Q: What does HISS give for the H–N complex (H_i–N_i) in baddeleyite-type hafnium oxide (total magnetic moment 1 μB for q = +3 and 0 μB for q = +2, metastable configuration at q = +2) (remark: the pair isn't bound at some charges; such values missed their lab check)?
A: The emission bandwidth at 0 K for electron capture by a center of charge +3 is 0.48 eV.